DFT results

We ran PBE on AlN (aluminum nitride) [Fm-3m, no. 225] (at 1.5 GPa) and found that its orientationally averaged effective hole mass (harmonic average) is 0.646 m_0.
When ordered Zn<sub>0.5</sub>Cd<sub>0.5</sub>SiO<sub>3</sub> [Cm, no. 8] ((010) in-plane biaxial strain of -0.75%) is calculated with PBEsol (remark: doubtful), the orientationally averaged effective hole mass (harmonic average) is 0.870 m_0.
When ordered W<sub>0.25</sub>Mo<sub>0.75</sub>S<sub>2</sub> [Imm2, no. 44] is calculated with rev-vdW-DF2, the orientationally averaged effective hole mass (harmonic average) is 0.756 m_0.
When Al<sub>2</sub>Se<sub>3</sub> (aluminum selenide) [R3, no. 146] is calculated with GLLB-SC (remark: doubtful), the orientationally averaged effective hole mass (harmonic average) is 0.641 m_0.
We ran PBEsol on KH [Fm-3m] and found that its orientationally averaged effective hole mass (harmonic average) is 1.076 m_0.
We ran PBEsol+U on CdZnTe2 [P-4m2] and found that its orientationally averaged effective hole mass (harmonic average) is 0.174 m_0.
When delafossite copper tantalum nitride [R-3m, no. 166] is calculated with LDA+U, the orientationally averaged effective hole mass (harmonic average) is 0.304 m_0.
We ran PBEsol on Li<sub>2</sub>SiO<sub>3</sub> (lithium metasilicate) [Cmc2<sub>1</sub>, no. 36] ((001) in-plane biaxial strain of -3.6%) and found that its orientationally averaged effective hole mass (harmonic average) is 2.864 m_0, its energy difference ΔE with respect to the unstrained lattice is 14.85 meV atom⁻¹ and its ⟨σ<sub>∥</sub>⟩ (tension positive) is -6.682 GPa.